Computed values

Li₃CrO₃F (space group Pmmm, No. 47); r²SCAN+U; mean atomic volume 8 Å³ per atom
LiSc3C4 (space group Immm); r²SCAN, from the Fermi surface; mean plasma energy ħω_p 3.36 eV